Simulation summary

rev-vdW-DF2 run on Si(100)-(2×1) with the dangling bond of each dimer atom saturated by H, band of the C-H stretch of CH2 bonded to C and N (the higher in wavenumber of 2 such; one mode per cell) at the reacting site after the step Si-H* + Hf(NEtMe)4 → Si-NEtMe* + HfH(NEtMe)3, 1.2 nm² cell (remark: the product may have lower forms) finished: harmonic frequency = 2909 1/cm
PBEsol at r2SCAN's lattice run on monoclinic HfO2, barium–silicon complex (Ba_Hf–Si_Hf), charge -2, C1 symmetry, local vibrational mode: the highest of 2, mainly a stretch of O-Si (remark: its lab check passed, but had no case like this) finished: harmonic vibrational frequency = 863 1/cm
HSE06-D3(BJ) run on β-Si3N4(10-10) with 4.5 NH2/nm² and 4.5 NH/nm², band of the wag of NH2 bonded to Si (mixed with the motion of the slab's own bonds; Si-N stretch of NH2 bonded to Si; 6 modes per cell), 1.3 nm² cell (remark: such values missed their lab check in r2SCAN+rVV10; less sure, as it couples to atoms that were held) finished: harmonic freq. (intensity-weighted avg.) = 713 1/cm
r2SCAN+rVV10 run on H-terminated Ge(110) (apart from the reaction site), band of the umbrella of SiH3 bonded to Ge (one mode per cell) at the reacting site after the step SiH4(g) → SiH3* + H* (at two bonded surface atoms (bare Ge and bare Ge)), 1.4 nm² cell (remark: the product may have lower forms) finished: harmonic frequency = 853 1/cm, harmonic wavenumber after deuteration (H → D) = 631 1/cm
r2SCAN+rVV10 run on amorphous SiO2 surface model (OH coverage = 4.1 nm⁻²), band of the O-H stretch of OH bonded to Si (one mode per cell) at the reacting site after the step O-H* + O-MoCl4* → (O)2MoCl3* + HCl (earlier: MoCl5 binds at O-H and loses Cl as HCl), 1.5 nm² cell (remark: such values missed their lab check in r2SCAN+rVV10; one small patch, and a learned potential made the glass; the product may have lower forms) finished: harmonic frequency = 3820 1/cm, band position with Morse anharmonic correction = 3634 1/cm, harmonic wavenumber after deuteration (H → D) = 2782 1/cm
HSE06 at r2SCAN's lattice run on 4H-SiC, nitrogen–nitrogen complex (N_i–N_i), 4H polytype, charge 0, C1 symmetry, local vibrational mode: the highest of 5 found about its light atoms, shared by the defect's N and N finished: harmonic vibrational frequency = 1362 1/cm
rev-vdW-DF2 run on hydroxylated α-Al2O3(0001), with 15.3 bridging OH per nm², band of the bend of OH bonded to two Al (the highest in wavenumber of 4 such; one mode per cell) at the reacting site after the step O-H* + O-HfCl3* → (O)2HfCl2* + HCl (earlier: HfCl4 binds at O-H and loses Cl as HCl), 1.4 nm² cell (remark: such values missed their lab check in r2SCAN+rVV10; the product may have lower forms) finished: harmonic frequency = 1034 1/cm
ωB97X-D3(BJ) run on gaseous HfH2⁺, doublet, cation of: hafnium dihydride finished: harmonic normal-mode frequency no. 1 of 3 counted from the lowest = 582 1/cm, harmonic normal-mode frequency no. 2 of 3 counted from the lowest = 1893 1/cm, harmonic normal-mode frequency no. 3 of 3 counted from the lowest = 1907 1/cm
rev-vdW-DF2 run on hydroxylated MgO(111), with 13.1 bridging OH per nm², band of the bend of OH bonded to three Mg (6 modes per cell) at the reacting site after the step O-H* + MoO2Cl2 → O-MoO2Cl* + HCl, 0.9 nm² cell (remark: such values missed their lab check in r2SCAN+rVV10; the product may have lower forms; less sure, as it couples to atoms that were held) finished: harmonic freq. (intensity-weighted avg.) = 688 1/cm